With RPBE, we obtain for a 5-atom Au cluster on bare θ-TaN(0001), ending in Ta (unreacted with the surface) (remark: the same calculation in r2SCAN+rVV10 missed its lab check) an energy of the heaped or upright form less the flat-lying form of 0.78 eV.

Calculations on Al_3 cluster on 1L-WSe2 (adsorbed without reacting with the surface) with r²SCAN+rVV10 (remark: this method missed its lab check) yield an energy of the heaped or upright form less the flat-lying form of 0.16 eV.